Computed values

formula, space group, functional, result
CaPd4ZnGa2 intermetallic, R-3m, DFT (r2SCAN), interband ε2 (3 eV) 6.8; interband ε2 (5 eV) 5.7
Sr2FeTaO6 (strontium iron tantalum oxide), Fm-3m, r2SCAN+U, field gradient Vzz (Sr) 0.00 ×10²¹ V/m²; field gradient Vzz (Fe) 0.00 ×10²¹ V/m²; field gradient Vzz (Ta) -0.117 ×10²¹ V/m²; field gradient's asymmetry (Ta) 0.00; quadrupole coupling size (Ta) 8.95 MHz; highest NQR line (Ta) 1.92 MHz